Computed values

BeOs2Si (Fm-3m), (110) surface, 4.1 Å film by PBEsol → γ_surf 2.9 J m⁻²
TiZr, (100) film, about 8 Å thick ({11-20} on the underlying hexagonal axes), with Ga for the outermost Ti by RPBE → total magnetic moment per atom 0.2 μ_B/atom
dipotassium selenide (I4/mmm), chlorine atom occupying a selenium lattice site (ClSe), +1.5% (001) epitaxial strain, dopant fraction 1/8 by MACE-MPA-0 (machine-learned potential) (remark: doubtful) → energy of substitution -0.5 eV
γ-LiO5V2, tungsten atom occupying a vanadium lattice site (W_V) (8-fold site), 1/8 substitution by PBEsol → total spin magnetic moment of the cell 4.999 Bohr magnetons, highest spin moment of any atom 1.252 Bohr magnetons
CuPt-ordered As2GaIn, (11-20) face, 8.4 Å thick film by PBE → CBM depth below vacuum 4.0 eV
MoS2Te2W (Cm), two-dimensional crystal, 1 layer thick by rev-vdW-DF2 → ΔH_f -0.5 eV/atom
S6Sn2Zr, two-dimensional crystal by HSE06@PBE → CBM depth below vacuum 5.5 eV
Cl2Li5N (R-3m), carbon atom occupying a nitrogen lattice site (CN), 1/4 substitution by r2SCAN (remark: doubtful) → length of lattice vector a 3.646 angstrom, lattice parameter c 28.84 angstrom